First-principles data

Cd₂Zn₃SSe₄ [C2, #5], (100) slab, 9.1 Å thin film; HSE06; electron affinity: 4.10 eV
zirconium nickel gallium antimonide (Zr₂Ni₄GaSb) [P-3m1, #164], (10-10) slab, 7.1 Å thin film; HSE06; work function φ: 3.68 eV